DFT results

gallium zinc oxide (amorphous, 1 Ga per 2 Zn), H atom (neighbours Zn at 1.64 Å (which has 4 O), Zn at 1.79 Å (4 O); nearest O at 2.46 and 2.68 Å) at interstitial H (charge -1; as H on metal; nearest metals Zn at 1.6 Å, Zn at 1.8 Å, Ga at 2.8 Å, Ga at 2.9 Å and Ga at 3.1 Å)
functional: HSE06 on r2SCAN geometries
remark: such values missed their lab check, which had only other elements; a learned potential made the glass; usually not the lowest form at this charge
C_Q(²H): 0.063 MHz
EFG asymmetry parameter η: 0.33